First-principles data

Formula & Symmetry & Case & Method & Remark & Result \\
\hline
the gas-phase dissociative electron attachment e⁻ + NO3 → NO2 + O⁻ & - & parent molecule: the neutral radical of the nitrato ligand & PBE0-D3(BJ)//ωB97X-D3(BJ) & not checked against measurements & thermochemical threshold energy at 0 K 0.85 eV \\
amorphous mixed oxide of indium, gallium and zinc in the atomic proportions 5:1:3 & - & Ga atom (with a share of the trapped electrons; neighbours O at 1.86, 1.91 and 1.94 Å; nearest metal Zn at 2.38 Å; 1.71 Å from the defect) at an O vacancy (charge 0; the missing O was bonded to 2 In, 1 Ga and 1 Zn; nearest metals Ga at 1.7 Å, Zn at 1.7 Å, In at 2.5 Å, In at 3.0 Å and Ga at 3.5 Å) & r2SCAN ΔSCF & not checked against measurements; a learned potential made the glass & core-level Ga 2p binding-energy shift (relative to its element's mean in the defect-free film) -0.78 eV \\
Mg in place of one Ti atom 1.3 Å below the Al-terminated γ-TiAl(110) surface & - & indices of the four-atom cell & rev-vdW-DF2 & this method missed its lab check on pure metals & substitution energy (Mg taken from solid Mg, Ti returned to solid Ti) 0.65 eV; segregation energy (from the like site 4.2 Å deep, negative if this site is favored) -0.18 eV \\
rhombohedral GaInO$_{4}$Zn & R3m, #160 & substitutional vanadium on the In site, ordered model, charge +2, no free-carrier scattering, 1e20 defects/cm³ & PBEsol (partly with r2SCAN force constants) + T-matrix and Boltzmann transport & the same calculation in r2SCAN missed its lab check on dopants that give free carriers; the defect's scattering is probably a little low; the change in the bonds probably reaches beyond the atoms calculated; the real, disordered material conducts heat much less well & lattice thermal conductivity at 300 K (perpendicular to c) 18.4 W/(m K); lattice thermal conductivity at 300 K (along c) 15.0 W/(m K) \\